DFT-LDA predicts that Ga substituting for Mg in MgZnS2 [P-4m2] (1 in 8) has a total magnetic moment per cell of 0.926 Bohr magnetons and a largest atomic spin magnetic moment of 0.346 Bohr magnetons.